{"formula": "Bi2Ti3Si2O13", "sg": "P1", "xc": "a learned potential, which relaxed it where DFT didn't", "relaxed volume (MLIP only) [Å^3/atom]": 12.42, "ML-potential formation energy at its own relaxed geometry [eV per atom]": -2.662, "MLIP E_hull (MLIP-relaxed structure) [meV atom⁻¹]": 85}
{"formula": "TiVP", "sg": "P6̄2m", "xc": "the learned potential PET-OMATPES, at its own relaxed structure and not DFT's", "relaxed volume (MLIP only) [Å^3/atom]": 13.52, "ML-potential formation energy at its own relaxed geometry [eV per atom]": -1.081, "MLIP E_hull (MLIP-relaxed structure) [meV atom⁻¹]": 76}
{"formula": "K₃Rh₈As₉", "sg": "Cm", "xc": "the learned potential PET-MAD, at its own relaxed structure and not DFT's", "relaxed volume (MLIP only) [Å^3/atom]": 22.35, "ML-potential formation energy at its own relaxed geometry [eV per atom]": -0.566, "MLIP E_hull (MLIP-relaxed structure) [meV atom⁻¹]": 105}
{"formula": "Mn2MoO5", "sg": "I41/amd", "xc": "a learned potential, which relaxed it where DFT didn't", "relaxed volume (MLIP only) [Å^3/atom]": 14.04, "ML-potential formation energy at its own relaxed geometry [eV per atom]": -1.993, "MLIP E_hull (MLIP-relaxed structure) [meV atom⁻¹]": 114}
{"formula": "BeHfF₆", "sg": "P4̄", "xc": "a learned potential, which relaxed it where DFT didn't", "relaxed volume (MLIP only) [Å^3/atom]": 12.51, "ML-potential formation energy at its own relaxed geometry [eV per atom]": -3.680, "MLIP E_hull (MLIP-relaxed structure) [meV atom⁻¹]": 187}
{"formula": "KRh₂In₄", "sg": "P4/mmm", "xc": "the learned potential PET-MAD, at its own relaxed structure and not DFT's", "relaxed volume (MLIP only) [Å^3/atom]": 26.11}
{"formula": "RbMn₂O₄", "sg": "Imma", "xc": "the learned potential PET-OMATPES, at its own relaxed structure and not DFT's", "relaxed volume (MLIP only) [Å^3/atom]": 13.76, "ML-potential formation energy at its own relaxed geometry [eV per atom]": -1.901, "MLIP E_hull (MLIP-relaxed structure) [meV atom⁻¹]": 145}
{"formula": "Lu5IrPb4", "sg": "P4/mcc", "xc": "a learned potential, which relaxed it where DFT didn't", "relaxed volume (MLIP only) [Å^3/atom]": 25.72, "ML-potential formation energy at its own relaxed geometry [eV per atom]": -0.549, "MLIP E_hull (MLIP-relaxed structure) [meV atom⁻¹]": 69}
{"formula": "Mg₉Pt₄Ge", "sg": "P6₃/mmc", "xc": "a learned potential, which relaxed it where DFT didn't", "relaxed volume (MLIP only) [Å^3/atom]": 17.90, "ML-potential formation energy at its own relaxed geometry [eV per atom]": -0.591, "MLIP E_hull (MLIP-relaxed structure) [meV atom⁻¹]": 26}
{"formula": "UMoP", "sg": "P6̄2m", "xc": "the learned potential PET-OMATPES, at its own relaxed structure and not DFT's", "relaxed volume (MLIP only) [Å^3/atom]": 17.80, "ML-potential formation energy at its own relaxed geometry [eV per atom]": -0.634, "MLIP E_hull (MLIP-relaxed structure) [meV atom⁻¹]": 251}
{"formula": "NaBaRuH₇", "sg": "P4̄2₁m", "xc": "the learned potential PET-MAD, at its own relaxed structure and not DFT's", "relaxed volume (MLIP only) [Å^3/atom]": 12.25, "ML-potential formation energy at its own relaxed geometry [eV per atom]": -0.436, "MLIP E_hull (MLIP-relaxed structure) [meV atom⁻¹]": -6}
{"formula": "Li₃ZrBi₂", "sg": "I4̄2d", "xc": "the learned potential PET-MAD, at its own relaxed structure and not DFT's", "relaxed volume (MLIP only) [Å^3/atom]": 21.83, "ML-potential formation energy at its own relaxed geometry [eV per atom]": -0.336, "MLIP E_hull (MLIP-relaxed structure) [meV atom⁻¹]": 246}
{"formula": "ordered Ba₀.₅Sr₀.₅F₂", "sg": "P2₁/c", "xc": "a learned potential, which relaxed it where DFT didn't", "relaxed volume (MLIP only) [Å^3/atom]": 15.97, "ML-potential formation energy at its own relaxed geometry [eV per atom]": -4.190, "MLIP E_hull (MLIP-relaxed structure) [meV atom⁻¹]": 42}
{"formula": "RbGdTe2S", "sg": "C2/m", "xc": "a learned potential, which relaxed it where DFT didn't", "relaxed volume (MLIP only) [Å^3/atom]": 33.40, "ML-potential formation energy at its own relaxed geometry [eV per atom]": -1.399, "MLIP E_hull (MLIP-relaxed structure) [meV atom⁻¹]": 110}
{"formula": "ThVF₆", "sg": "Fm3̄m", "xc": "the learned potential PET-OMATPES, at its own relaxed structure and not DFT's", "relaxed volume (MLIP only) [Å^3/atom]": 19.82, "ML-potential formation energy at its own relaxed geometry [eV per atom]": -3.829, "MLIP E_hull (MLIP-relaxed structure) [meV atom⁻¹]": 90}
{"formula": "BaPdPb₆", "sg": "I4/m", "xc": "a learned potential, which relaxed it where DFT didn't", "relaxed volume (MLIP only) [Å^3/atom]": 30.17, "ML-potential formation energy at its own relaxed geometry [eV per atom]": -0.249, "MLIP E_hull (MLIP-relaxed structure) [meV atom⁻¹]": 84}